PdFe3Li3O8 (space group R-3m, #166), (0001)-plane biaxial strain: +1.6% by revTPSS (remark: doubtful: the gap is so narrow that the bands may be crossed or inverted) → calculated Eg 0.08 eV
Al2LiNaO4 (space group Pc, #7), +2% biaxial strain parallel to (100), zero out-of-plane strain by HSE06@PBE → calculated Eg 5.47 eV